DFT results

PBE gives Ti2SnO6 in C222 (remark: doubtful) a mh* (harmonic average over directions) of 2.807 m0.